{"formula": "L12 LaSn3", "case": "neutral missing Sn atom (VSn), 32-site supercell", "xc": "r²SCAN", "density of states within about 0.4 eV of the Fermi level [states/eV per atom]": 0.509}
{"formula": "Tl4ZrTe4", "sg": "C2/m", "xc": "r²SCAN", "volume [Å³ per atom]": 34.8}
{"formula": "Fe3Pd13", "sg": "Amm2", "case": "Pt substituting for Pd (site 3 of 7), 1 in 26", "xc": "GGA-PBEsol", "substitution energy [eV]": -0.08}
{"formula": "YMn2GeSi", "sg": "I4mm", "xc": "GGA-PBEsol", "formation energy [eV per atom]": -0.60}
{"formula": "Mo3S2Se3Te", "sg": "Cm", "case": "two-dimensional crystal, N = 2 layers", "xc": "rVV10", "remark": "doubtful", "electron affinity [eV]": 3.77}
{"formula": "SrMgPd4Sn2 (11-20)", "sg": "R-3m", "case": "9.0 Å thick film", "xc": "rev-vdW-DF2", "work function [eV]": 4.02}
{"formula": "Pb2SeO4F2", "sg": "C2/c", "case": "P substituting for O (site 1 of 2), 1 in 16", "xc": "r2SCAN+rVV10", "net spin moment of the cell [μB]": 1, "largest spin moment on one atom [μB]": 0.452}
{"formula": "Zr2Sn3S10", "sg": "P-3m1", "case": "neutral missing Sn atom (VSn) (site 1 of 2), vs. pure elements, 45 atoms/cell", "xc": "r2SCAN+D3(BJ)", "formation energy [eV]": 3.60}